Calculated properties

clean (0001) facet of Ru, H2 adsorbed on a full inhibitor layer of butanoic acid (bound by nPrCOOH → C4H7O2* + ½ H2; 6.3 per nm²), in-plane cell area 1.57 nm²
functional: transition-state theory on r²SCAN+rVV10
remark: this method missed its lab check on layers' densities and losses
k_B T² d ln k_des/dT for molecular desorption at 250 °C: 0.39 eV
log10 of the prefactor of molecular desorption in s⁻¹ at 250 °C: 15.4
log10 of the molecular desorption rate constant in s⁻¹ at 150 °C: 10.7
log10 of the molecular desorption rate constant in s⁻¹ at 250 °C: 11.6
log10 of the molecular desorption rate constant in s⁻¹ at 350 °C: 12.2
log10 of the molecular desorption rate constant in s⁻¹ at 450 °C: 12.6

amorphous HfO2 with 6.7 OH per nm², HfCl4 adsorbed on a full inhibitor layer of butyl(dimethylamino)dimethylsilane (bound by SiMe2(nBu)(NMe2) + H* → SiC6H15* + C2H7N; 2.5 per nm²), 1.19 nm² cell
functional: transition-state theory on ωB97M-V//r²SCAN+rVV10
remark: not checked against measurements; one patch of a glass that a learned potential made; with estimated vibrations
k_B T² d ln k_des/dT for molecular desorption at 250 °C: 0.44 eV
log10 of the molecular desorption rate constant in s⁻¹ at 150 °C: 11.2
log10 of the molecular desorption rate constant in s⁻¹ at 250 °C: 12.2
log10 of the molecular desorption rate constant in s⁻¹ at 350 °C: 12.9

amorphous MoO3 with 4.1 OH per nm² (a model of molybdenum's native oxide), H2O adsorbed on a full inhibitor layer of butanethiol (bound by BuSH + OH* → C4H9S* + H2O; 4.1 per nm²), 1.46 nm² cell
functional: transition-state theory on optB88-vdW//r²SCAN+rVV10
remark: r2SCAN+rVV10 missed its lab check on layers' densities and losses; one patch of a glass that a learned potential made
k_B T² d ln k_des/dT for molecular desorption at 250 °C: 0.34 eV
log10 of the molecular desorption rate constant in s⁻¹ at 150 °C: 11.7
log10 of the molecular desorption rate constant in s⁻¹ at 250 °C: 12.5
log10 of the molecular desorption rate constant in s⁻¹ at 350 °C: 13.0

rutile SnO2(110) bearing 4.7 on-top (terminal) OH and 4.7 bridging OH per square nanometre, RuO4 adsorbed, in-plane cell area 1.29 nm²
functional: transition-state theory on r²SCAN+rVV10
remark: not checked against measurements; sensitive to the slab's thickness
k_B T² d ln k_des/dT for molecular desorption at 250 °C: 0.38 eV
log10 of the prefactor of molecular desorption in s⁻¹ at 250 °C: 15.3
log10 of the molecular desorption rate constant in s⁻¹ at 150 °C: 10.8
log10 of the molecular desorption rate constant in s⁻¹ at 250 °C: 11.7
log10 of the molecular desorption rate constant in s⁻¹ at 350 °C: 12.2
log10 of the molecular desorption rate constant in s⁻¹ at 450 °C: 12.6

pristine cubic TaN(100), distorted, Mo(C6H6)2 adsorbed, in-plane cell area 1.54 nm²
functional: transition-state theory on rev-vdW-DF2//r²SCAN+rVV10
remark: not checked against measurements; a lower, reacted state exists; a structure isn't fully relaxed; its electronic state is in doubt; the ideal slab's distortion is peculiar to this cell
k_B T² d ln k_des/dT for molecular desorption at 250 °C: 0.83 eV
log10 of the molecular desorption rate constant in s⁻¹ at 150 °C: 6.6
log10 of the molecular desorption rate constant in s⁻¹ at 250 °C: 8.6
log10 of the molecular desorption rate constant in s⁻¹ at 350 °C: 9.8
log10 of the molecular desorption rate constant in s⁻¹ at 450 °C: 10.7

clean (001) surface of C54-TiSi2, H2O adsorbed on a full inhibitor layer of aniline (bound by aniline → C6H6N* + H*; 4.5 per nm²), in-plane cell area 1.57 nm²
functional: transition-state theory on optB88-vdW//r²SCAN+rVV10
remark: r2SCAN+rVV10 missed its lab check on layers' densities and losses; the slab has a lower form
k_B T² d ln k_des/dT for molecular desorption at 250 °C: 0.70 eV
log10 of the molecular desorption rate constant in s⁻¹ at 150 °C: 7.9
log10 of the molecular desorption rate constant in s⁻¹ at 250 °C: 9.6
log10 of the molecular desorption rate constant in s⁻¹ at 350 °C: 10.6
log10 of the molecular desorption rate constant in s⁻¹ at 450 °C: 11.4

amorphous SiO2 with 4.1 OH per nm², GaCl3 adsorbed on a full inhibitor layer of (dimethylamino)trimethylsilane (bound by SiMe3(NMe2) + H* → SiC3H9* + C2H7N; 2.8 per nm²), 1.45 nm² cell
functional: transition-state theory on r²SCAN+rVV10
remark: not checked against measurements; one patch of a glass that a learned potential made; the slab has a lower form; with estimated vibrations
k_B T² d ln k_des/dT for molecular desorption at 250 °C: 0.70 eV
log10 of the prefactor of molecular desorption in s⁻¹ at 250 °C: 18.1
log10 of the molecular desorption rate constant in s⁻¹ at 150 °C: 9.7
log10 of the molecular desorption rate constant in s⁻¹ at 250 °C: 11.3
log10 of the molecular desorption rate constant in s⁻¹ at 350 °C: 12.4

non-crystalline Ta2O5 with 4.7 surface OH groups per square nanometer, (1,3-cyclohexadiene)(p-cymene)ruthenium adsorbed, in-plane cell area 1.27 nm²
functional: transition-state theory on HSE06-D3(BJ)//r²SCAN+rVV10
remark: not checked against measurements; one patch of a glass that a learned potential made; the slab has a lower form
k_B T² d ln k_des/dT for molecular desorption at 250 °C: 1.59 eV
log10 of the molecular desorption rate constant in s⁻¹ at 150 °C: 0.1
log10 of the molecular desorption rate constant in s⁻¹ at 250 °C: 3.7
log10 of the molecular desorption rate constant in s⁻¹ at 350 °C: 6.2
log10 of the molecular desorption rate constant in s⁻¹ at 450 °C: 7.9

amorphous Al2O3 with 7.2 OH per nm², carrying the product of O-H* + Ru(acac)2(CO)2 → O-Ru(acac)(CO)2* + Hacac, H2 adsorbed, in-plane cell area 2.22 nm²
functional: transition-state theory on optB88-vdW//r²SCAN+rVV10
remark: not checked against measurements; one patch of a glass that a learned potential made; the slab has a lower form
k_B T² d ln k_des/dT for molecular desorption at 250 °C: 0.50 eV
log10 of the molecular desorption rate constant in s⁻¹ at 150 °C: 9.5
log10 of the molecular desorption rate constant in s⁻¹ at 250 °C: 10.6
log10 of the molecular desorption rate constant in s⁻¹ at 350 °C: 11.4
log10 of the molecular desorption rate constant in s⁻¹ at 450 °C: 11.9

β-Si3N4(0001) with 6.0 OH and 6.0 NH per nm², carrying the product of O-H* + Ru(PhEt)(Et-chd) → O-Ru(PhEt)(Et-chd·H)*, H2 adsorbed, in-plane cell area 1.50 nm²
functional: transition-state theory on HSE06-D3(BJ)//r²SCAN+rVV10
remark: not checked against measurements; the slab has a lower form
k_B T² d ln k_des/dT for molecular desorption at 250 °C: 0.01 eV
log10 of the molecular desorption rate constant in s⁻¹ at 150 °C: 12.6
log10 of the molecular desorption rate constant in s⁻¹ at 250 °C: 12.6
log10 of the molecular desorption rate constant in s⁻¹ at 350 °C: 12.6
log10 of the molecular desorption rate constant in s⁻¹ at 450 °C: 12.6

TiN(100) (clean surface), MoOCl4 adsorbed on a full inhibitor layer of 3-hexyne (bound by hexyne → C6H9* + ½ H2; 2.8 per nm²), less one molecule per cell,, in-plane cell area 1.78 nm²
functional: transition-state theory on rev-vdW-DF2//r²SCAN+rVV10
remark: not checked against measurements; its electronic state is in doubt; with estimated vibrations
k_B T² d ln k_des/dT for molecular desorption at 400 °C: 4.29 eV
log10 of the molecular desorption rate constant in s⁻¹ at 250 °C: -22.4
log10 of the molecular desorption rate constant in s⁻¹ at 400 °C: -13.2
log10 of the molecular desorption rate constant in s⁻¹ at 550 °C: -7.4

clean WC(0001) (W-terminated), MoO2Cl2 adsorbed on a full inhibitor layer of aniline (bound by aniline → C6H6N* + ½ H2; 3.4 per nm²), less one molecule per cell,, in-plane cell area 0.88 nm²
functional: transition-state theory on rev-vdW-DF2//r²SCAN+rVV10
remark: not checked against measurements; the layer has a lower form; with estimated vibrations
k_B T² d ln k_des/dT for molecular desorption at 400 °C: 4.24 eV
log10 of the molecular desorption rate constant in s⁻¹ at 250 °C: -22.5
log10 of the molecular desorption rate constant in s⁻¹ at 400 °C: -13.3
log10 of the molecular desorption rate constant in s⁻¹ at 550 °C: -7.6